r²SCAN+rVV10 run on BiAuCs2 (space group Cmcm, No. 63) finished: frequency of ²⁰⁹Bi's highest NQR line = 67.6 MHz
r²SCAN+rVV10 run on BiBF6 (space group P-1, No. 2) finished: frequency of ²⁰⁹Bi's highest NQR line = 46.2 MHz
r²SCAN+D4 run on BiCl3 (bismuth(III) chloride) (space group Pnma, No. 62) finished: frequency of ²⁰⁹Bi's highest NQR line = 38.0 MHz